At the rev-vdW-DF2 level, the dissociation of adsorbed NO into adsorbed N and O on Si/Ti-terminated Ti<sub>5</sub>Si<sub>3</sub>(0001) (remark: the program warned about an electronic state) shows a r(N···O) of the scissile bond in the transition structure of 1.68 angstrom, a magnitude of the imaginary frequency at the transition state in the rigid-slab approximation of 519 cm⁻¹, a net adsorbate charge at the transition state from Bader analysis of -1.69 e and a zero-point energy correction to the forward activation energy of -0.04 eV.